Calculated properties

SevenNet-0 (machine-learned potential) gives a Br<sub>Se</sub> center (4-fold site) in monoclinic Bi<sub>2</sub>Se<sub>3</sub>O<sub>10</sub> (space group C2/c) (1 in 6) (remark: doubtful: it relaxed to a cell whose proportions differ from the given one's by over 8%) a ΔE<sub>sub</sub> of 4.14 eV.